Computed values

Task: estimate the HSE06 on r²SCAN geometries result for an In atom (with a share of the trapped electrons; neighbours O at 2.12, 2.13, 2.15 and 2.35 Å; nearest metal Zn at 3.00 Å; 2.68 Å from the defect) at interstitial H (charge -1; as a hydroxyl; nearest metals In at 2.6 Å, In at 2.7 Å, In at 2.7 Å, In at 2.8 Å and In at 2.9 Å) in amorphous In-Ga-Zn oxide (In:Ga:Zn = 10:1:1) (remark: such values missed their lab check, which had only other elements; a learned potential made the glass; it may ionize in a larger cell; metals trap two of the electrons, and in HSE06 such forms are almost never as stable as charge +1).
Answer: quadrupole coupling constant C_Q of ¹¹⁵In 150 MHz and asymmetry η_Q of the quadrupole coupling tensor 0.45